DFT results

Y2BiO2 (I4/mmm), under -0.75% of biaxial strain in the (001) plane (on the ordered crystal's own axes) | PBE | DOS near EF (about ±0.4 eV): 0.118 states/eV per atom